Calculated properties

* bare α-Al2O3(0001), ordered monolayer of the alcohol C10H5F17O (R-OH → RO* + H*, R = 1H,1H,2H,2H-perfluorodecyl, H* on a surface anion), 3.41 molecules per nm², 2 per cell: BEEF-vdW on rev-vdW-DF2 geometries (remark: not checked against measurements) energy of reaction per attached molecule starting from the unfunctionalised substrate and the gas (negative if downhill) -2.30 eV
* bare Cu2O(111), ordered monolayer of the amine C18H39N (R-NH2 → RNH2*, R = octadecyl), 4.84 molecules per nm², 3 per cell: r²SCAN+rVV10 on rev-vdW-DF2 geometries (remark: not checked against measurements; a non-stoichiometric surface may be more stable; not every molecule is bonded to the surface; includes a rearrangement of the surface) energy of reaction per attached molecule starting from the unfunctionalised substrate and the gas (negative if downhill) -2.77 eV
* pristine Au(111), ordered monolayer of the thiol C12H26S (R-SH → RS* + ½ H2, R = dodecyl), 4.58 molecules per nm², 1 per cell: optB88-vdW on rev-vdW-DF2 geometries (remark: not checked against measurements; without the metal adatoms that real thiolates bind; without the herringbone reconstruction) energy of reaction per attached molecule starting from the unfunctionalised substrate and the gas (negative if downhill) -1.89 eV
* pristine Cu(111), ordered monolayer of the carboxylic acid C11H5F17O2 (R-COOH → RCOO* + ½ H2, R = 1H,1H,2H,2H-perfluorodecyl), 2.6 molecules per nm², 1 per cell: BEEF-vdW on rev-vdW-DF2 geometries (remark: not checked against measurements) energy of reaction per attached molecule starting from the unfunctionalised substrate and the gas (negative if downhill) -1.05 eV, bare-substrate work function 4.99 eV
* pristine Co(0001), ordered monolayer of the phosphonic acid C11H23O3P (R-PO(OH)2 → RPO3H* + ½ H2, R = undec-10-enyl), 3.81 molecules per nm², 1 per cell: r²SCAN+rVV10 on rev-vdW-DF2 geometries (remark: not checked against measurements) energy of reaction per attached molecule starting from the unfunctionalised substrate and the gas (negative if downhill) -2.70 eV, bare-substrate work function 5.12 eV
* pristine Ag(111), ordered monolayer of the phosphonic acid C4H11O3P (R-PO(OH)2 → RPO3H* + ½ H2, R = butyl), 4.63 molecules per nm², 1 per cell: r²SCAN+rVV10 on rev-vdW-DF2 geometries (remark: not checked against measurements) energy of reaction per attached molecule starting from the unfunctionalised substrate and the gas (negative if downhill) -1.59 eV, bare-substrate work function 4.53 eV
* pristine Mo(110), ordered monolayer of the phosphonic acid C6H7O3P (R-PO(OH)2 → RPO3* + H2, R = phenyl), 4.09 molecules per nm², 2 per cell: r²SCAN+rVV10 on rev-vdW-DF2 geometries (remark: not checked against measurements) energy of reaction per attached molecule starting from the unfunctionalised substrate and the gas (negative if downhill) -3.82 eV, bare-substrate work function 4.77 eV
* bare monoclinic WO3(001), ordered monolayer of the alcohol C8H18O (R-OH → RO* + H*, R = octyl, H* on a surface anion), 1.84 molecules per nm², 1 per cell: BEEF-vdW on rev-vdW-DF2 geometries (remark: not checked against measurements; protons moved, so the layer isn't quite the equation's product) energy of reaction per attached molecule starting from the unfunctionalised substrate and the gas (negative if downhill) -1.30 eV
* bare monoclinic HfO2(-111), ordered monolayer of the thiol C12H23F3S (R-SH → RS* + H*, R = 12,12,12-trifluorododecyl, H* on a surface anion), 2.29 molecules per nm², 1 per cell: BEEF-vdW on rev-vdW-DF2 geometries (remark: not checked against measurements) energy of reaction per attached molecule starting from the unfunctionalised substrate and the gas (negative if downhill) -1.97 eV
* bare Ru(0001), ordered monolayer of the alcohol C18H38O (R-OH → RO* + ½ H2, R = octadecyl), 3.97 molecules per nm², 1 per cell: BEEF-vdW on rev-vdW-DF2 geometries (remark: not checked against measurements) energy of reaction per attached molecule starting from the unfunctionalised substrate and the gas (negative if downhill) -1.71 eV, bare-substrate work function 5.23 eV
* pristine W(110), ordered monolayer of the amine C4H11N (R-NH2 → RNH2*, R = butyl), 4.72 molecules per nm², 1 per cell: r²SCAN+rVV10 on rev-vdW-DF2 geometries (remark: not checked against measurements) energy of reaction per attached molecule starting from the unfunctionalised substrate and the gas (negative if downhill) -1.41 eV, bare-substrate work function 5.02 eV
* bare TiN(100), ordered monolayer of the phosphonic acid C2H7O3P (R-PO(OH)2 → RPO3H* + ½ H2, R = ethyl), 3.2 molecules per nm², 2 per cell: BEEF-vdW on rev-vdW-DF2 geometries (remark: not checked against measurements) energy of reaction per attached molecule starting from the unfunctionalised substrate and the gas (negative if downhill) -2.83 eV, bare-substrate work function 3.14 eV
* β-Si3N4(0001) with surface densities of 6.0 nm⁻² for OH and 6.0 nm⁻² for NH, ordered monolayer of the aminosilane C15H35NSi (O-H* + R-SiMe2(NMe2) → O-SiMe2R* + HNMe2, R = undecyl), 2 molecules per nm², 1 per cell: r²SCAN+rVV10 on rev-vdW-DF2 geometries (remark: not checked against measurements) energy of reaction per attached molecule starting from the unfunctionalised substrate and the gas (negative if downhill) -1.56 eV
* bare Ir(111), ordered monolayer of the carboxylic acid C19H38O2 (R-COOH → RCOO* + ½ H2, R = octadecyl), 5.24 molecules per nm², 1 per cell: optB88-vdW on rev-vdW-DF2 geometries (remark: not checked against measurements; a thicker slab probably binds a little more strongly) energy of reaction per attached molecule starting from the unfunctionalised substrate and the gas (negative if downhill) -2.77 eV
* H–Si(111) (one H on each surface Si), ordered monolayer of the alkene C14H25F3 (Si-H* + R-CH=CH2 → Si-CH2CH2R*, R = 12,12,12-trifluorododecyl), 3.91 molecules per nm², 2 per cell: BEEF-vdW on rev-vdW-DF2 geometries (remark: not checked against measurements) energy of reaction per attached molecule starting from the unfunctionalised substrate and the gas (negative if downhill) -1.95 eV